Simulation summary

amorphous InGaZnO4 with 6.9 OH per nm², surface Zn atom (bonded to 4 O; 2.5 Å below the adsorbate-free surface's top heavy atom) beside intact adsorbed SiMe2(NMe2)2, coverage 0.86 per nm²; r²SCAN ΔSCF on r²SCAN+rVV10 geometries (remark: its lab check passed, but had no case like this; one small patch, and a learned potential made the glass; the surface is metastable, as it has a lower form; a bond of the surface opens); core-level Zn 2p3/2 binding-energy shift (relative to the substrate's own line) -0.05 eV; initial-state part of the Zn 2p3/2 shift (relative to the substrate's own line) -0.23 eV; final-state (screening) part of the Zn 2p3/2 shift (relative to the substrate's own line) 0.18 eV